Task: estimate the r²SCAN+rVV10 result for RuBr3 (ruthenium tribromide) (P63/mcm).
Answer: ε_2^inter(0.5 eV) 2.8, ε_2^inter(0.75 eV) 0.84, ε_2^inter(1 eV) 0.36, ε_2^inter(1.25 eV) 0.41, ε_2^inter(1.5 eV) 1.2 and ε_2^inter(2 eV) 3.1

Q: What does r²SCAN give for Sc2HfCo2 (C2/c)?
A: The ε_2^inter(0.5 eV) is 65, the ε_2^inter(0.75 eV) is 48, the ε_2^inter(1 eV) is 38, the ε_2^inter(1.25 eV) is 33, the ε_2^inter(1.5 eV) is 30 and the ε_2^inter(2 eV) is 24.